Computed values

Task: estimate the transition-state theory on r²SCAN+rVV10 result for the reaction C2H5O* + H2 → EtOH + H* at a full inhibitor layer of ethanol (bound by EtOH + OH* → C2H5O* + H2O; 3.4 per nm²) on amorphous SiO2 with 4.1×10¹⁴ OH/cm² (1.45 nm² cell, gas at 10 Pa) (remark: this method missed its lab check on layers' densities and losses; one patch of a glass that a learned potential made; the saddle covers only part of the step; the slab has a lower form).
Answer: Arrhenius activation energy of the reaction from the adsorbed state (250 °C) 2.24 eV, log10 of the prefactor of the reaction from the adsorbed state in s⁻¹ (250 °C) 10.1, log10 of the rate constant of the reaction from the adsorbed state in s⁻¹ (250 °C) -11.4, log10 of the reverse rate constant in s⁻¹ (250 °C) 0.6 and log10 of the reaction probability per collision (250 °C) -23.6